AlBe3CuO5 (space group R3m, rhombohedral) was studied in r2SCAN, where its volume equals 8.0 Å³ per atom.

Within r2SCAN, In2Hf2Ta2N3 (space group P-3m1) is found to have a volume of 14.6 Å³ per atom.

Within HSE06, O6SnTi2 (space group P-31m, trigonal) is found to have a volume of 10.7 Å³ per atom.

Within r2SCAN, AlO3Ti (space group R-3, rhombohedral) is found to have a volume of 9.5 Å³ per atom.